DFT results

optB86b-vdW gives HfSe3TaTe [Pm] a DOS within ~0.4 eV of E_F of 0.422 states/eV per atom.